{"formula": "magnesium oxide", "case": "substitutional Re on the Mg site (Re(Mg)), net charge: +2, number of unpaired electrons: 3", "xc": "DFT (r2SCAN)", "d_Re–O (6 nearest O) [angstrom]": 2.05, "stretching force constant between rhenium and each of its 6 nearest oxygen atoms [eV/Å²]": 10.6}